First-principles data

crystal, space group, method, result
Sc8Hf, I4/mmm, r²SCAN, net magnetic moment 0.00 μB per atom
rhombohedral Ba2ThPoO6, No. 148, r²SCAN, mean Bader charge (Ba) 1.58 e; mean Bader charge (Th) 2.67 e; mean Bader charge (Po) 2.36 e; mean Bader charge (O) -1.37 e
HfZr3As2P2, P3m1, r²SCAN, shear modulus 83.0 GPa; Young's modulus 207 GPa; Poisson ratio 0.25; density 7.15 g/cm³; hydrostatic bulk modulus 137 GPa; universal anisotropy index 0.60
monoclinic Tl3Y2PuS6, No. 12, r2SCAN+rVV10, net magnetic moment 0.00 μB per atom
triclinic AuI7, No. 2, HSE06, theoretical band gap 0.94 eV
rhombohedral MgNiBr4, No. 166, r2SCAN+U+rVV10 shifted to the HSE06 gap, refractive index at long wavelengths 1.95; electronic permittivity 3.80; refractive index at 589 nm 2.00; birefringence at long wavelengths 0.059; birefringence at 589 nm 0.071; Abbe number 24
monoclinic NaMn5Cl12, No. 12, r2SCAN+U+rVV10, magnetisation 0.68 T
monoclinic Zn2NiAsO6, No. 15, r2SCAN+U, electron mass (along b) 1.5 m_e; electron mass (at 17° from a) 7.2 m_e; electron mass (at 17° from the normal to the ab plane) 15 m_e